Calculated properties

r²SCAN gives polar orthorhombic (Pca21) Hf0.5Zr0.5O2 with uncompensated vacancies on 1.56% of the O sites ((001) film at 0% biaxial strain, one quasi-random Hf16Zr16O63 cell, uniform polarization reversal with oxygen crossing the cation planes, through Pbcm) (remark: not checked against measurements) a transition-state energy for polarization switching, relative to the initial polar state of 155.1 meV per formula unit, an E_reversed − E_initial (dopants fixed in place) of -0.1 meV per formula unit and a ferroelectric polarization P_s along c, half of the total reversal 2P_s of 67.9 μC/cm².
LDA predicts that Al/W co-substituted Pca2₁ HfO2 (Al on 6.25% of cation sites, W on 3.12% of cation sites) (stress-free, one quasi-random Hf29Al2WO64 cell, uniform polarization reversal with oxygen crossing the cation planes, through Pbcm) (remark: not checked against measurements) has a transition-state energy for polarization switching, relative to the initial polar state of 159.0 meV per formula unit, an E_reversed − E_initial (dopants fixed in place) of 10.5 meV per formula unit and a ferroelectric polarization P_s along c, half of the total reversal 2P_s of 72.8 μC/cm².